When TaMo2N3 (space group P-6m2) is calculated with PET-OMat-S (machine-learned potential) (remark: without LO-TO splitting), the maximum zone-center phonon frequency (no LO-TO splitting) is 543 cm-1. When TiMoNb2Co8 (space group P3m1) is calculated with SevenNet-0 (machine-learned potential) (remark: without LO-TO splitting), the maximum zone-center phonon frequency (no LO-TO splitting) is 334 cm-1.